1. Ga3AsSb2 (space group Cm), Imm2 order: PBEsol V/N 26.6 Å3/atom